First-principles data

compound	space group	system	method	remark	energy of substitution [eV]
monoclinic CaScAuSe3	P21/m	indium substitutional on calcium (In_Ca), substituted fraction x = 1/4	DFT-PBEsol	-	3.69
rhombohedral LaNi2Ga	R-3m	cobalt substitutional on nickel (Co_Ni), substituted fraction x = 1/16	hybrid DFT (HSE06)	-	1.10
cubic spinel zinc gallate	-	arsenic substitutional on gallium (As_Ga), substituted fraction x = 1/8	MACE-MPA-0 (machine-learned potential)	-	3.18
HfZrBi	Pnma	Pb substituting for Bi, 1 in 8	optB88-vdW	doubtful: it includes the strain energy of another functional's geometry	0.46